Simulation summary

We ran LAK + Landauer transport on F at the Σ = 9 (221)[1-10] symmetric tilt grain boundary in fcc Ir (substituted for Ir, areal solute concentration 2.25 atoms/nm²) (remark: the same calculation in r2SCAN missed its lab check on pure metals' clean boundaries; may not be converged) and found that its specific resistance added to the clean boundary's is 0.026 fΩ m², its specific resistance is 0.701 fΩ m², its mean electron reflection probability is 57.5 % and its Landauer conductance per area is 0.8199 ×10¹⁵ S/m². We ran HSE06 on r2SCAN geometries on an O atom (neighbours In at 2.15 Å (which has 5 O), In at 2.16 Å (6 O), In at 2.25 Å (4 O), In at 2.34 Å (5 O); 2.33 Å from the defect) at an O vacancy (charge 0; the missing O was bonded to 4 In; nearest metals In at 1.7 Å, In at 2.2 Å, In at 2.3 Å, In at 2.6 Å and In at 3.8 Å) in amorphous In2O3 (remark: such values missed their lab check; a learned potential made the glass; it may ionize in a larger cell; includes a lasting rearrangement of the glass) and found that its quadrupole coupling C_Q of ¹⁷O is -3.02 MHz and its field-gradient asymmetry η is 0.20. When one Kr atom in amorphous Si:H at 10 at.% H concentration (cell composition H12Si108) (at one cell's bottleneck, in a ring of 16 Si atoms, centred 1.36 Å from the nearest atom of the undisturbed glass, closest contact Kr to H 2.31 Å) is calculated with rev-vdW-DF2 on r2SCAN+rVV10 geometries (remark: not checked against measurements; a learned potential made the glass), the barrier to permeation (highest point of the easiest path through the glass, relative to the free gas) is 2.33 eV and the barrier to diffusion (highest point of the easiest path through the glass, relative to the lowest site) is 2.03 eV. When t-phase ZrO2 (space group P42/nmc) with 12.5 cation% Ce (coherent with the (111) plane of the polar phase at +2% biaxial strain, in its own most stable orientation, one SQS supercell (Zr28Ce4O64)) is calculated with DFT-r2SCAN (remark: the same calculation in r2SCAN+rVV10 missed its lab check; the tetragonal cell is distorted, and is tetragonal only on average), the energy relative to the polar Pca21 film is 1.8 meV per formula unit. We ran ωB97M-V//ωB97X-D3(BJ) on the reactant complex of the gas-phase oxidative addition Rh(EtCp)(CO) + SiH2Cl2 → RhH(SiHCl2)(EtCp)(CO) (total electron spin 0) (remark: not checked against measurements) and found that its enthalpy at 298 K relative to the separated reactants is -80.7 kJ/mol. When a titanium-on-hafnium substitution adjacent to the hydrogen interstitial (Ti_{Hf}–H_{i}) in ZrHfO4 [Pc, #7] (polar orthorhombic phase, Hf and Zr in alternate (001) planes, charge 0, spin 1/2, about C1 symmetry, nucleus: Hf with 7 O at 2.02 to 2.26 Å, 3.99 Å from the atom with the most spin) is calculated with DD-PBE0 on HSE06 geometries, the net spin on the atom (in its Voronoi cell) is 0.001 electrons. When the band of the Mo-O stretch of O bonded to Mo and Zr (one mode per cell) at the reacting site after the step O-H* + MoO2Cl2 → O-MoO2Cl* + HCl on hydroxylated (001) face of monoclinic-phase ZrO2 with bridge-bonded OH at an areal density of 7.5 nm⁻² (supercell cross-section 1.1 nm²) is calculated with rev-vdW-DF2 (remark: such values missed their lab check in r2SCAN+rVV10; the product may have lower forms), the harmonic wavenumber is 849 cm-1. When a fluorine-on-oxygen substitution adjacent to a magnesium-on-hafnium substitution (F_{O}–Mg_{Hf}) in baddeleyite-type HfO2 (charge 0, spin 1/2, on the O site with 3 Hf at a mean 2.08 Å, about C1 symmetry, nucleus: O with 1 Mg at 2.17 Å and 2 Hf at 2.17 to 2.23 Å, with the most spin) is calculated with DD-PBE0 on HSE06 geometries (remark: this charge is never the stable one), the isotropic ¹⁷O hyperfine coupling a is -42.1 MHz, the axial ¹⁷O hyperfine coupling b (A∥ = a + 2b) is -125 MHz, the quadrupole coupling eQVzz/h of ¹⁷O is -14.8 MHz and the net spin on the atom (in its Voronoi cell) is 0.847 electrons. When a boron-on-magnesium substitution adjacent to a titanium-on-magnesium substitution (B_{Mg}–Ti_{Mg}) in B1 MgO (q = +1, S = 1, approximate C1 symmetry) is calculated with DD-PBE0 on HSE06 geometries, the net spin on all the B atoms is 0.01 electrons, the net spin on all the Mg atoms is 0.07 electrons, the net spin on all the O atoms is 0.25 electrons and the net spin on all the Ti atoms is 1.68 electrons. We ran DFT (LDA) on monolayer MgBr2 sliding on monolayer SnSe2 from the antiparallel AbC AcB to the antiparallel AbC BaC configuration (stacking written from the bottom layer up, anion sites capitalized, lattice mismatch fully accommodated by strain) (remark: not checked against measurements; the LDA lacks long-range dispersion) and found that its interlayer binding energy (in AbC AcB stacking) is 8.18 meV/Å². We ran DFT-r2SCAN on diffusion of Si along the (11-21)[1-100] symmetric tilt GB in hcp Ru (remark: this method missed its lab check) and found that its energy of the substitutional Si above the most stable state of Si there is 0.00 eV and its energy of the pair of substitutional Si and a vacancy on Ru sites above the most stable state of Si there is 1.68 eV. We ran rev-vdW-DF2//r2SCAN+rVV10 on the etch step CH3F(g) → CH3 (on 3 Ti) + F (on 3 Ti) (CH3F breaking its C-F bond) on Ti-terminated TiN(111) slab, bare (0.93 nm^2 surface supercell) (remark: not checked against measurements; its electronic state is in doubt; r2SCAN+rVV10's magnetism here may be an artefact) and found that its activation barrier (from the adsorbed state) is 0.17 eV, its transition-state energy (relative to the separated reactants) is -0.25 eV and its reverse barrier is 4.25 eV. When TS3 for H2O-mediated Si-N bond rupture in SiF3-NHBH2, a cluster representing SiBN, in aqueous solution (3 further explicit waters, in pure water, associative path; at this point: Si-N breaks) is calculated with ωB97M-V/SMD//B3LYP-D4, the Si-N Wiberg bond order (bond to the leaving group) is 0.26, the intrinsic atomic orbital charge on the central Si is 2.05 e and the intrinsic atomic orbital charge on the leaving N is -0.82 e. We ran DFT-r2SCAN on an O atom (neighbours Zn at 1.93 Å (which has 4 O), Zn at 2.02 Å (4 O), In at 2.18 Å (6 O), In at 2.29 Å (4 O); 3.2 Å from the defect) at an O vacancy holding one H (charge -1; as H on metal; the missing O was bonded to 2 In and 2 Zn; nearest metals Zn at 1.9 Å, In at 2.1 Å, In at 2.3 Å, Zn at 2.7 Å and Zn at 3.2 Å) in amorphous In-Zn oxide (In:Zn = 1:2) (remark: such values missed their lab check; a learned potential made the glass; it may ionize in a larger cell; metals trap two of the electrons, and in HSE06 such forms are almost never as stable as charge +1) and found that its quadrupole coupling C_Q of ¹⁷O is 2.80 MHz and its field-gradient asymmetry η is 0.23. We ran r2SCAN+rVV10 with HSE06 band edges + a hydrogenic model with r2SCAN's band mass on an iodine-on-selenium substitution (I_{Se}) in ZnMgSe2 [P-4m2, #115] (ordered phase of the alloy) (remark: the host's gap may be too narrow; this method missed its lab check) and found that its transition level above valence band (+1/0) is 2.90 eV and its transition level below conduction band (+1/0) is 0.04 eV. When a single Sb adatom supported on a MoSe2 monolayer sheet is calculated with r2SCAN+rVV10 (remark: not checked against measurements), the adsorption energy from the free atom (negative if bound) is -0.286 eV. We ran optB88-vdW//rev-vdW-DF2 on the reaction MoO2Br2* → MoOBr2* + O* on Mo(110) precovered with 3.6 C2H5 per nm² (1.12 nm² cell) (remark: the same calculation in rev-vdW-DF2 missed its lab check on clean surfaces' barriers; the layer rearranges into a higher form than its reference, and a lower one may exist) and found that its activation barrier from the adsorbed reactant is 0.11 eV. When a carbon-on-boron substitution adjacent to a magnesium-on-boron substitution (C_{B}–Mg_{B}) in c-BN (charge -1, spin 1/2, about C1 symmetry, nucleus: B with 4 N at 1.56 to 1.57 Å, 2.35 Å from the atom with the most spin) is calculated with DFT-HSE06 (remark: this charge is never the stable one; in a test radical the isotropic part was over 25% off the all-electron value), the isotropic ¹¹B hyperfine coupling a is 17.5 MHz and the axial ¹¹B hyperfine coupling b (A∥ = a + 2b) is 1.18 MHz. When a substitutional niobium atom (Nb_{Ge}) in diamond-cubic Ge [Fd-3m, #227] (at the measured lattice, charge -1, spin 1, about Td symmetry, nucleus: Ge with 4 Ge at 2.44 to 2.45 Å, 4.04 Å from the atom with the most spin, mean of 12 alike) is calculated with PBEsol on HSE06 geometries, the net spin on the atom (in its Voronoi cell) is 0.015 electrons. We ran RPBE//rev-vdW-DF2 on the reaction CHCHCCH(O)CH2CH2CC* + O* → CHCHCCH(O)CH2CHCC* + OH* on Rh(100) and found that its activation barrier from the separately adsorbed reactants is 1.23 eV. We ran DFT-r2SCAN on an In atom (bonded to 5 O at 2.08 to 2.32 Å) in amorphous indium gallium zinc oxide with an atomic ratio of In:Ga:Zn = 1:2:1 (sample 5, generated by quenching, no defect introduced) (remark: such values missed their lab check, which had only other elements; a learned potential made the glass; the sign means little, as η is near 1) and found that its quadrupole coupling C_Q of ¹¹⁵In is -190 MHz and its field-gradient asymmetry η is 0.90. We ran r2SCAN+rVV10 on single Sc atom on freestanding 1T-HfS2 monolayer with one S vacancy in the top S layer (remark: not checked against measurements; may not be converged) and found that its barrier to pass through the sheet from where it lands (from above) is 2.55 eV and its barrier to pass through the sheet from where it lands (from below) is 2.67 eV. When N on O's site next to interstitial Na in alpha-quartz SiO2 [P3221] (charge -1, spin 1/2, about C1 symmetry, nucleus: O with 2 Si at 1.63 Å, 4.08 Å from the atom with the most spin) is calculated with PBEsol on HSE06 geometries (remark: this charge is never the stable one), the isotropic ¹⁷O hyperfine coupling a is -16.2 MHz, the axial ¹⁷O hyperfine coupling b (A∥ = a + 2b) is -0.61 MHz, the quadrupole coupling eQVzz/h of ¹⁷O is -5.13 MHz and the net spin on the atom (in its Voronoi cell) is 0.021 electrons. When Ga-N bond breaking by OH⁻(aq) in GaN modeled as a GaCl2(H2O)-NHGa(OH)2(H2O) cluster (with 3 extra water molecules treated explicitly, 1 mol L⁻¹ etchant, via hydrolysis) is calculated with LC-ωPBE-D3(BJ)/SMD//B3LYP-D4 (remark: this method missed its lab check; the change with temperature is unreliable; the metal has fewer neighbors than in many solids, so may react far more easily than its film; the metal may hold too few waters; ωB97M-V's barriers on metals are below measured ones; forms with a further bridge, which can be much lower, were left out), the log10 of the Eyring rate per bond in s⁻¹ (80 °C, 1 mol/L of etchant) is 3.2.